HISS predicts that the complex formed by a N-for-C substitution and interstitial N in 4H-SiC in P6_3mc, #186 (C(h) site, total magnetization 1 μ_B (q = +1) and 0 μ_B (q = 0), metastable structure at q = +1) (remark: such values missed their lab check) has a vertical emission energy for recombination of a conduction band electron with the defect in charge state +1 of 2.62 eV and a Franck-Condon photoionization energy for hole release from charge +1 of 1.06 eV.
PBEsol on r²SCAN geometries predicts that Bi diffusion by exchange with a vacancy in W2C in P-31m, #162 (W-site substitutional–vacancy pair, vacancy also on the W site) (remark: not checked against measurements; activation energies built on it missed their lab check) has an E_m in the (001) plane of 4.44 eV, an upper-bound activation energy for migration in three dimensions of 4.97 eV and a highest transition-state energy among the impurity hops, referenced to the ground-state impurity–vacancy complex of 4.35 eV.
DD-RSH-CAM predicts that a Ce-for-Al substitution in rhombohedral LaAlO3 (remark: a further charge may be stable; not checked against measurements) has a highest stable charge state of 1 e and a lowest stable defect charge state of 0.00 e.
r²SCAN with a full core hole predicts that an O atom (of a hydroxyl; neighbours Ga at 1.89 Å (which has 4 O), Ga at 1.90 Å (4 O); H at 0.991 Å; 0.99 Å from the defect) at interstitial H (charge +1; as a hydroxyl; nearest metals Ga at 2.4 Å, Ga at 2.5 Å, Ga at 2.7 Å, Ga at 3.1 Å and Ga at 3.4 Å) in amorphous Ga-Zn-O with Ga:Zn = 5:1 (broadening of 1 eV, energy axis shifted so the ZnO peak matches experiment) (remark: such values missed their lab check; a learned potential made the glass; includes a lasting rearrangement of the glass) has an E_onset (O K-edge, σ = 0.25 Mb) of 534.39 eV, an O K-edge XAS intensity-weighted average energy (IWAE, 528–548 eV) of 539.67 eV, an O K-edge XAS peak position (1st of 3 peaks) of 536.1 eV, a photon energy of O K-edge absorption peak 2 of 3 of 538.8 eV and an oxygen K-edge NEXAFS peak position (3rd peak out of 3) of 543.8 eV.
r²SCAN-D4/SMD//B3LYP-D4 predicts that NH2O⁻-mediated Si–Ge bond scission in the SiGe model cluster Si(GeH3)2(OH)-GeH3 in water (3 additional explicit H₂O, etchant at 1 mol L⁻¹, associative reaction path) (remark: this method missed its lab check; the change with temperature is unreliable; ωB97M-V's barriers for Ge and SiGe are far above those from measured etch rates) has a log10 of the pseudo-first-order Eyring rate constant per bond in s⁻¹ at 80 °C and 1 mol/L etchant of 6.7.
HSE06 hybrid DFT predicts that interstitial Co in alpha-Al2O3 in R-3c, #167 (charge +1, spin 1, about S6 symmetry, nucleus: Al with 6 O at 1.84 to 1.97 Å, 3.68 Å from the atom with the most spin, mean of 6 alike) has an integrated spin magnetization in the atom's Voronoi volume of 0.002 electrons and a N_p↑ − N_p↓ in the atom's PAW sphere of 0.001 electrons.
HISS predicts that Al on the dangling-bond Si site of N_2O≡Si•, near the Si4O5N2-on-Si(001) interface (d_int = 1.9 Å (in a-Si4O5N2, from interface #1)) (remark: one site in one model; a hybrid's energy for a metal is a doubtful reference; not checked against measurements) has a passivation reaction energy (negative if exothermic) exchanging atoms with fcc Al and Si (Fermi level at mid-gap of Si) of -1.55 eV.
TASK on r²SCAN geometries gives Ta-doped β-Ga2O3 (C2/m, 2.5% of Ga sites substituted, 9.5×10²⁰ cm⁻³) (uncharged dopants in a regular array, each next to 6 oxygen atoms, r2SCAN lattice as before doping, mirror-only site symmetry, SOC ignored) (remark: not checked against measurements) a computed centroid of the majority-spin Ta d-derived in-gap level, measured from the valence band maximum of 3.65 eV, a computed onset of the majority-spin Ta d-derived gap states above the VBM of 3.64 eV, a computed E_top of the majority-spin Ta d gap level − E_VBM of 3.66 eV, an occupancy of the majority-spin in-gap Ta d level of 100 % and a Ta weight of the majority-spin Ta d level in the band gap of 78 %.
DFT (PBEsol) predicts that F diffusion along the Σ3(112)[1-10] symmetric tilt GB in bcc Mo (remark: the same calculation in r2SCAN missed its lab check) has a [1-10] diffusion activation energy, migration plus any defect formation of 0.84 eV, a [11-1] diffusion activation energy, migration plus any defect formation of 0.95 eV, an activation energy in the easiest direction minus the bulk value of 0.19 eV and a lowest grain-boundary diffusion activation energy relative to bulk, including the segregation energy of -0.63 eV.
r2SCAN meta-GGA gives the complex formed by a Sc-for-Zr substitution and a Sc-for-Zr substitution in monoclinic ZrO2 (minimum-energy configuration at every charge state) (remark: not checked against measurements) a minimum principal component of the elastic dipole tensor for q = 0 (positive = expansive) of -5.2 eV, a middle principal value of the elastic dipole tensor P_ij at q = 0 (positive = expands the crystal) of -1.8 eV and an elastic dipole tensor, max. principal value (q = 0, > 0 for expansion) of 3.2 eV.
r2SCAN meta-GGA gives a Pd-for-W substitution in W2N in I4_1/amd, #141 (remark: not checked against measurements; the host's order may not be its lowest; the ideal crystal is unstable in this method) a Pd impurity formation energy, referenced to bulk Pd and bulk W of 0.38 eV.
r²SCAN on HSE06 geometries gives a Tc-for-Si substitution in zinc-blende Si0.5Ge0.5 in F-43m, #216 (an ordered alloy, charge 0, spin 1/2, about D2d symmetry, nucleus: Si with 4 Ge at 2.40 Å, 7.85 Å from the atom with the most spin, mean of 8 alike) an integrated spin magnetization in the atom's Voronoi volume of -0.001 electrons.
r2SCAN meta-GGA predicts that the defect pair of interstitial oxygen and off-center fluorine substituting for ruthenium in ruthenium aluminide (RuAl) in Pm-3m (isostructural with CsCl, 108 atomic sites per supercell) has a pair separation r(F–O) for the most stable structure identified of 2.60 Å.
HSE06 on r²SCAN+rVV10 geometries gives lanthanum and phosphorus co-doped Hf0.5Zr0.5O2, monoclinic P21/c polymorph, 6.25% and 6.25% of cation sites respectively (zero external stress, random alloy modelled by one Hf14Zr14La2P2O64 SQS) (remark: not checked against measurements; the polar phase is strongly distorted; a more distorted form of the stress-free polar phase is lower) a ΔE_HOMO relative to the polar Pca2_1 phase, aligned at the anions of -0.05 eV and a conduction band minimum relative to that of the polar Pca21 phase (aligned at the anions) of -0.14 eV.
LAK on r²SCAN geometries gives In2O3 (Ia-3) with P on 3.12% of the In sites (9.5×10²⁰ cm⁻³) (periodic array of neutral dopants, site beside 6 O, at the undoped r2SCAN lattice, site symmetry 2, no spin-orbit coupling) (remark: not checked against measurements) a doping-induced shift of the lowest VBM-derived level of -0.420 eV, a spectral weight of the lowest VBM-derived level of 13 %, a valence band edge shift due to doping (second split component from the bottom) of -0.076 eV, a spectral weight in the next-to-lowest level arising from valence band edge splitting of 44 %, a doping-induced shift of the third-lowest level into which the valence band edge splits of -0.013 eV and a spectral weight of the third-lowest level into which the valence band edge splits of 23 %.
r²SCAN+rVV10 predicts that the band of the symmetric C-H stretch of CH3 bonded to Ga (one mode per cell) at the reacting site after the step AlMe2* → AlMe* + Me* (earlier: AlMe3 monomer dissociates at its bond to Me) on bare a-InGaZnO4 (A_cell = 1.2 nm²) (remark: such values missed their lab check in r2SCAN+rVV10; one small patch, and a learned potential made the glass; the product may have lower forms) has a harmonic frequency ω of 3025 cm-1, a 0→1 transition wavenumber (Morse oscillator estimate) of 2897 cm-1 and a ν̃_harm with H replaced by ²H of 2169 cm-1.
r²SCAN ΔSCF on r²SCAN+rVV10 geometries gives an O atom (in C4H10AlO3; bonded to H and O; donating an H bond to O) of the adsorbed product of the step O-AlEt2* + O3 → O-AlEt(CH2CH2-OOOH)* (earlier: AlEt3 monomer binds at O-H and loses Et as C2H6) on α-cristobalite SiO2(101) surface with 4.9 single silanol groups per nm² (at a coverage of 0.61/nm²) (remark: not checked against measurements; the product may have lower forms; less sure, as electrons probably drifted into a level that the hole pulls down) an O 1s binding energy shift relative to O bonded to O in gas-phase O3 of -2.81 eV and a final-state contribution to the O 1s core-level shift relative to O bonded to O in gas-phase O3 of -1.48 eV.
PBE0-D3(BJ)//ωB97X-D3(BJ) gives gaseous TiCl3(hfac) (name: trichloro(hexafluoroacetylacetonato)titanium) (remark: not checked against measurements) an ionization energy without geometry relaxation of 10.35 eV, an IE_ad of 9.82 eV, an EA_vert of 2.61 eV, an AEA of 2.97 eV and a vertical detachment energy of the anion of 3.53 eV.
HSE06 hybrid DFT gives an Ir-for-In substitution in ordered In0.125Al0.875N in Cm, #8 (atomically ordered alloy, each species in equilibrium with its pure elemental phase) (remark: a hybrid suits this metal reservoir poorly; not checked against measurements) an E_f(q = -2, E_F = E_VBM) of 10.93 eV.
r²SCAN+rVV10 predicts that polar o-Hf0.25Zr0.75O2 with 6.25% of the cations replaced by Ba and 3.12% of the O sites left vacant as compensation (unstressed, one Zr23Hf7Ba2O62 SQS, +P to −P along the lowest unconstrained path located, 32 f.u. switched) (remark: not checked against measurements) has a ΔE_sw (switching barrier) of 22.3 meV per formula unit.
r²SCAN on r²SCAN+rVV10 geometries gives a free-standing (111) film of 6 cation layers cut from polar orthorhombic (Pca21) HfO2 (polar axis c, with 1 × (OH⁻ added on the positive face and H⁺ added on the negative face), doped with 2 N for O and 1 O vacancy per 45 Å² cell, dopants in the middle layers) (remark: not checked against measurements; the doped film is only metastable) a N solution energy E_sol (NH3 as source, H2O as by-product) of 3.285 eV per N.
r²SCAN with a full core hole gives an O atom (neighbours Ga at 1.90 Å (which has 4 O), Ga at 2.00 Å (5 O), Zn at 2.03 Å (4 O), Zn at 2.09 Å (4 O)) in amorphous Ga-Zn oxide (Ga:Zn = 1:2) (defect-free, quenched sample 4, 1 eV broadening, energy scale calibrated to ZnO's measured peak) (remark: such values missed their lab check; a learned potential made the glass) an E_onset (O K-edge, σ = 0.25 Mb) of 532.42 eV, an O K-edge XAS intensity-weighted average energy (IWAE, 528–548 eV) of 538.86 eV, an O K-edge XAS peak position (1st of 2 peaks) of 534.2 eV and a photon energy of O K-edge absorption peak 2 of 2 of 537.9 eV.
r²SCAN+rVV10 predicts that the reaction GeH3C4H9(g) → GeH2C4H9* + H* (dissociative adsorption) at neighbouring atoms of two dimers in one row (bare Ge and bare Ge) on clean Ge(001)-2x1 (lateral cell area of 2.56 nm²) (remark: not checked against measurements; a state with two lone dangling bonds may have a lower, spin-polarized form) has a ΔE_rxn from the separated reactants to the product of -1.76 eV.
r²SCAN + T-matrix and Boltzmann transport gives interstitial Cu in corundum-type Ga2O3 (q = +1, without phonon-carrier scattering, orientational average) (remark: this method missed its lab check on dopants that give free carriers; the defect's scattering is probably a little low; rough, as an atom is too loosely held to be harmonic) a n_defect for a 10% reduction in κ_L at 300 K of 4.6e+19 cm⁻³ and a n_defect for a 50% reduction in κ_L at 300 K of 8.2e+20 cm⁻³.